Task: estimate the r²SCAN result for Ca2AlGe2 (space group P4/mbm).
Answer: shortest Ge–Ge bond length 2.53 Å, NN Al–Ge separation 2.75 Å and NN Ca–Ge separation 3.01 Å

Task: estimate the r²SCAN+rVV10 result for C16H14MnN3O4 (space group P-1, No. 2).
Answer: NN N–H separation 1.04 Å, NN H–C separation 1.08 Å, NN C–O separation 1.15 Å, NN N–C separation 1.29 Å, shortest C–C bond length 1.37 Å and NN Mn–C separation 1.77 Å

Task: estimate the r²SCAN+U result for Mn2O14Pr3Sb3 (space group R-3m, No. 166).
Answer: NN Sb–O separation 1.94 Å, NN Mn–O separation 2.00 Å and NN Pr–O separation 2.37 Å

Task: estimate the r²SCAN result for O15P4SiY2 (space group P2_12_12, No. 18).
Answer: NN P–O separation 1.49 Å, NN Si–O separation 1.62 Å and NN Y–O separation 2.21 Å

Q: What does r²SCAN+rVV10 give for AsCaClMg (space group R-3m, No. 166)?
A: The NN Mg–As separation is 2.62 Å and the NN Ca–Cl separation is 2.77 Å.

Task: estimate the r²SCAN result for GdO9Ta3 (space group Pnma, No. 62).
Answer: NN Ta–O separation 1.93 Å and NN Gd–O separation 2.39 Å

Task: estimate the r²SCAN result for CoMg3Sc4 (space group P4/mmm, No. 123).
Answer: NN Sc–Co separation 2.73 Å and NN Sc–Mg separation 3.18 Å

Task: estimate the r²SCAN result for Y2MgAg (space group P4/mmm).
Answer: NN Y–Ag separation 3.16 Å and NN Y–Mg separation 3.28 Å

Q: What does r²SCAN give for Hf2MgSn (space group P4/mmm, No. 123)?
A: The shortest Hf–Hf bond length is 3.06 Å and the NN Mg–Sn separation is 3.06 Å.

Q: What does r²SCAN give for Cu5GaP (space group P4/mmm)?
A: The NN Cu–P separation is 2.33 Å, the shortest Cu–Cu bond length is 2.57 Å and the NN Cu–Ga separation is 2.57 Å.

Task: estimate the r²SCAN result for IrPdAl2 (space group P4/mmm).
Answer: NN Ir–Al separation 2.62 Å and NN Pd–Al separation 2.62 Å

Q: What does r²SCAN give for La5RuSn2 (space group Pbam)?
A: The NN La–Ru separation is 2.69 Å and the NN La–Sn separation is 3.31 Å.